Calculated properties

Calculations on a surface Hf atom (bonded to 6 O; 0.8 Å below the adsorbate-free surface's top heavy atom) beside intact adsorbed SiH4 on bare monoclinic-phase HfO2 (001) substrate (adsorption density 0.95 nm⁻²) with HSE06 ΔSCF on r²SCAN+rVV10 geometries (remark: its lab check passed, but had no case like this; the surface is metastable, as it has a lower form; its calibration, in a metal, may not carry over; at best metastable, as a reacted form is lower; a bond of the surface opens; less sure for a transition metal in a compound) yield a core-level Hf 4f7/2 binding energy (from the vacuum level of the adsorbate-free surface, calibrated to one measured line) of 22.23 eV.
Calculations on a Hf atom (in a molecule with no bond to the surface; bonded to 4 I) of intact adsorbed HfI4 on H-covered Ru(0001) (θ = 1 ML, fcc sites) (adsorption density 0.99 nm⁻²) with PBEsol ΔSCF on r²SCAN+rVV10 geometries (remark: its lab check passed, but had no case like this; its calibration, in a metal, may not carry over; a charge-transfer final state, so the main line may lie higher; less sure for a transition metal in a compound) yield a core-level Hf 4f7/2 binding energy (from the Fermi level, calibrated to one measured line) of 16.28 eV.
Calculations on a Hf atom (bonded to 4 Cl and H) of intact adsorbed HfCl4 on Ge(100)-(2×1) with two H atoms per dimer, one at each end (adsorption density 0.78 nm⁻²) with r²SCAN ΔSCF on r²SCAN+rVV10 geometries (remark: its lab check passed, but had no case like this; its calibration, in a metal, may not carry over; less sure, as electrons probably drifted into a level that the hole pulls down; less sure for a transition metal in a compound) yield a core-level Hf 4f7/2 binding energy (from the vacuum level of the adsorbate-free surface, calibrated to one measured line) of 22.27 eV.
With PBEsol ΔSCF on r²SCAN+rVV10 geometries, we obtain for a Hf atom (in C7H12HfNO; bonded to O, N and 5 C, and to 3 O of the surface) of the adsorbed product of the step O-Hf(C5H5)(NMe2)2* + H2O → O-Hf(C5H5)(NMe2)(OH)* + HNMe2 (earlier: HfCp(NMe2)3 binds at O-H and loses NMe2 as HNMe2) on hydroxylated monoclinic ZrO2(001) surface (7.5 bridging OH/nm²) (adsorption density 0.93 nm⁻²) (remark: its lab check passed, but had no case like this; its calibration, in a metal, may not carry over; the product may have lower forms; less sure for a transition metal in a compound) a core-level Hf 4f7/2 binding energy (from the vacuum level of the adsorbate-free surface, calibrated to one measured line) of 21.13 eV.
With r²SCAN ΔSCF on r²SCAN+rVV10 geometries, we obtain for a Hf atom (in a molecule with no bond to the surface; bonded to 12 C) of intact adsorbed HfCp2Me2 on OH-terminated α-cristobalite SiO2(101) bearing 4.9 single Si–OH groups per square nanometer (adsorption density 0.61 nm⁻²) (remark: its lab check passed, but had no case like this; its calibration, in a metal, may not carry over; less sure for a transition metal in a compound) a core-level Hf 4f7/2 binding energy (from the vacuum level of the adsorbate-free surface, calibrated to one measured line) of 20.74 eV.